Simulation summary

Formula	Space group	Functional	Remark	B/G	Longitudinal sound velocity vL [km s⁻¹]	Transverse wave speed cT [km s⁻¹]	Debye sound velocity vD [km s⁻¹]	Debye characteristic temperature [K]	Minimum lattice thermal conductivity [W m⁻¹ K⁻¹]
TiNiPtGa	I-4m2, tetragonal	r2SCAN	metallic, and in good metals electrons carry most of the heat	2.68	5.09	2.54	2.85	353	0.98
ScCo4P2	P42/mnm	r2SCAN	metallic, and in good metals electrons carry most of the heat	1.84	6.92	3.89	4.33	564	1.6
Ba6BiTe2I3	C2/m	r2SCAN+rVV10	metallic, and in good metals electrons carry most of the heat	1.88	2.97	1.66	1.84	156	0.28
La2CuGa7	P4mm, tetragonal	r2SCAN	metallic, and in good metals electrons carry most of the heat	1.89	4.41	2.46	2.73	301	0.71